DFT results

crystal; symmetry; case; theory; remark; result
MoSeTe; P-6m2; -; DFT (PBE); doubtful; hole mass (harmonic mean over directions) 0.982 m_e
Ge2STe; Cm; -; GLLB-SC; -; hole mass (harmonic mean over directions) 0.357 m_e
Sn2BiNbO6; Pmm2; -; DFT (LDA); doubtful; hole mass (harmonic mean over directions) 1.510 m_e
Mg3ZnO4; Cmmm; under uniaxial strain of -2.4% in the [010] direction, other dimensions fixed; PBE+D3(BJ); doubtful; hole mass (harmonic mean over directions) 1.318 m_e
Mg5S4Te; R3m; -; DFT (PBEsol); -; hole mass (harmonic mean over directions) 0.434 m_e
ScSbSe2Te; R3m; ε_[1-100] = +1.5%, uniaxial; DFT (LDA); -; "hole mass (harmonic mean over directions) 0.382 m_e; energy relative to the unstrained cell 1.304 meV/atom; uniaxial stress, positive in tension 1.080 GPa"
silver carbonate; P21/m; ε_[010] = -0.8%, uniaxial; WC; doubtful; hole mass (harmonic mean over directions) 1.162 m_e
Cs2ZnS2; Ibam; -; DFT (LDA); doubtful; hole mass (harmonic mean over directions) 1.504 m_e
KLaHf2O6; Amm2; -; DFT (PBE); -; hole mass (harmonic mean over directions) 1.422 m_e
Cu5Cl3Br2; Immm; -; DFT (PBEsol); doubtful: the gap is so narrow that the bands may be inverted; hole mass (harmonic mean over directions) 0.672 m_e
Y2Cl3Br3; Pm; -; DFT (PBEsol); doubtful; hole mass (harmonic mean over directions) 1.868 m_e
GeSnS2Se2; -; sheet, +1.2% biaxial strain in its plane; DFT (PBEsol); doubtful: the gap is so narrow that the bands may be inverted; hole mass (harmonic mean over directions) 0.358 m_e
Ge4S2SeTe; Pm; -1% biaxial strain parallel to (001); DFT (LDA); -; hole mass (harmonic mean over directions) 0.511 m_e
InGaO3; R32; -; PBE+D3(BJ); doubtful; hole mass (harmonic mean over directions) 2.170 m_e
cubic barium stannate; Pm-3m; under uniaxial strain of +1% in the [001] direction, other dimensions fixed; GLLB-SC; doubtful; hole mass (harmonic mean over directions) 1.195 m_e
corundum-type indium oxide; -; under +4.5% shear between [1-100] and [0001]; WC; doubtful; hole mass (harmonic mean over directions) 1.554 m_e
Sn4S5Se3; P3m1; -; DFT (r2SCAN); -; hole mass (harmonic mean over directions) 0.603 m_e
tantalum pentoxide; Pmmn; -; DFT (PBEsol); -; hole mass (harmonic mean over directions) 2.181 m_e
Li2BiNbO6; Amm2; ε_[010] = +1.5%, uniaxial; LAK; -; hole mass (harmonic mean over directions) 3.167 m_e
LaLuAl2O6; P-3m1; -; DFT (PBE); doubtful; hole mass (harmonic mean over directions) 1.764 m_e
BaSrHfSnO6; F-43m; -; DFT (PBE); doubtful; hole mass (harmonic mean over directions) 1.201 m_e
Na3CoO3; I-43m; under uniaxial strain of -2.25% in the [001] direction, other dimensions fixed; DFT (PBE); doubtful; hole mass (harmonic mean over directions) 2.458 m_e
BaPbSn2O6; P4/mmm; +1% uniaxial strain along [001], other dimensions held; DFT (PBE); doubtful; hole mass (harmonic mean over directions) 1.486 m_e
yttrium tantalate; Cmmm; -; WC; -; hole mass (harmonic mean over directions) 2.278 m_e